## BaZnBO3F (P-6), +1% biaxial strain in the (11-20) plane
HSE06 results
theoretical Eg (direct): 5.998 eV